Computed values

With r2SCAN on HSE06 geometries, we obtain for a defect pair of Mn on the Ga site and Sc on the Ga site in GaN (charge -1, spin 5/2, about Cs symmetry, nucleus: Ga with 4 N at 1.90 to 1.96 Å, 3.18 Å from the atom with the most spin, mean of 2 alike) (remark: the isotropic part lacks core polarization; in a test radical the isotropic part was over 25% off the all-electron value) an A_iso(⁶⁹Ga) of 9.93 MHz and a Ga-69 dipolar hyperfine constant A_dip (A∥ = A_iso + 2A_dip) of 0.53 MHz. Calculations on Be on Ga's site next to Mg on Ga's site in beta-Ga2O3 in C2/m (charge -1, spin 1/2, on the Ga site with 4 O at a mean 1.84 Å and the Ga site with 6 O at a mean 2.00 Å, about C1 symmetry, nucleus: Ga with 4 O at 1.83 to 1.86 Å, 3.53 Å from the atom with the most spin) with r2SCAN on HSE06 geometries (remark: the isotropic part lacks core polarization; in a test radical the isotropic part was over 25% off the all-electron value) yield an A_iso(⁶⁹Ga) of -17.1 MHz and a Ga-69 dipolar hyperfine constant A_dip (A∥ = A_iso + 2A_dip) of 0.50 MHz.